## a free-standing (111) film of 5 cation layers cut from cubic P-43m HfO2, with 2 × (O replaced by 2 F) on each face per 44 Å² cell
r2SCAN+rVV10 results
remark: not checked against measurements; the film left that phase as it relaxed, and what it became depends on the search
excess normal force per unit width per face along the 7.16 Å cell edge (positive in tension): -3.35 N/m
surface excess stress per side of the slab, at right angles to the 7.16 Å cell axis (negative if compressive): 3.80 N/m
magnitude of the excess shear stress per face along the 7.16 Å cell edge: 3.14 N/m